compound; case; theory; remark; average cation charge from Bader analysis in cation layer 7 [e]; average cation charge from Bader analysis in cation layer 8 [e]
a shorted capacitor of polar (Pca21) Hf0.5Zr0.5O2 (001) between Mo(110) electrodes; 8 cation planes thick, ordered alloy, bcc Mo strained to fit the film, abrupt single-domain model, polarization counted from cubic fluorite, with Ti in place of all the outermost cations at its top interface, polarized toward the top interface, planes counted from the interface that the polarization points away from; r2SCAN+rVV10; not checked against measurements; 2.66; 1.95
a shorted capacitor of polar (Pca21) Hf0.5Zr0.5O2 (001) between Ti-ended TiN(111) electrodes; 8 cation planes thick, ordered alloy, rock-salt TiN strained to fit the film, abrupt single-domain model, polarization counted from cubic fluorite, polarized from bottom to top, with one O vacancy between cation planes 3 and 4 from the bottom, on a site that is threefold in the bulk, one per 79 Å², neutral cell, planes counted from the interface that the polarization points away from; r2SCAN+rVV10; "not checked against measurements; the film became distorted at an interface"; 2.54; 1.96